Compound	Symmetry	Case	Functional	Remark	Result
Ca5Si2Sb	I4/mcm	-	DFT (r2SCAN)	the magnetic order is undecided	largest atomic moment 0.05 μB; magnetisation 0.05 T; size of the spin polarisation at Fermi level 13 %
Nd3InS6	Pnnm	-	r²SCAN+rVV10	-	density 5.39 g/cm³; energy above competing phases -24 meV/atom
Fe3Ni	Cmmm	-	DFT (r2SCAN)	-	density 8.18 g/cm³; energy above competing phases 38 meV/atom; cohesive energy 4.69 eV/atom; states at Fermi level 0.71 per eV per atom
MgInF5	C2/c	(10-2) slab	DFT (r2SCAN)	-	ionization potential 8.75 eV
CdHfO3	R-3	temperature: 300	hybrid DFT (HSE06)	-	lattice thermal conductivity along c at 300 K by the Boltzmann equation in HSE06 5.03 W/(m K)
CdI2-type SiS2	-	-	strained cells' levels (r²SCAN, without spin-orbit coupling)	-	holes' deformation potential 4.1 eV
MgSc2O4	Fd-3m	-	DD-RSH-CAM	-	calculated band gap 7.63 eV
CrTi3Te6	R-3	(2-1-16) slab	DFT (r2SCAN)	-	work function 4.78 eV